Calculated properties

Compound & Space group & Functional & Calculated band gap [eV] \\
\hline
orthorhombic Rb₂WMo₂O₁₀ & P2₁2₁2₁ & HSE06 & 4.50 \\
rhombohedral Ca₃Be₂Al₇ & R-3m & PBEsol & 0.00 \\
tetragonal LiCa₂C₃H & P4/mbm & HSE06 & 1.99 \\
hexagonal CsLaO₂ & P6₃/mmc & DD-r²SCANH with spin-orbit coupling & 5.31 \\